Computed values

According to r²SCAN, an O_i^{0} center in trigonal NaTi2Cl6 (P-31m, No. 162) (27-atom host supercell) has a total spin magnetic moment of the cell of 7 μB.

According to vdW-DF2, a neutral Ni vacancy (next to 4 Mo and 8 Pt) in MoPt4Ni3 (C2/m) (32-atom cell) (remark: doubtful) has a total spin magnetic moment of the cell of 0.006 μB.

According to r2SCAN+D3(BJ), a Ru_Nb center in triclinic diniobium pentoxide (Nb2O5) (P-1, No. 2) (1 in every 8 substituted) has a total spin magnetic moment of the cell of 3 μB and a highest spin magnetic moment among all atomic sites of 1.417 μB.

According to GGA-PBEsol, a Mn_Sc center (14-fold site) in orthorhombic Mg5Sc3 (Cmmm, No. 65) (1 in every 12 substituted) (remark: doubtful) has a total spin magnetic moment of the cell of 3.092 μB.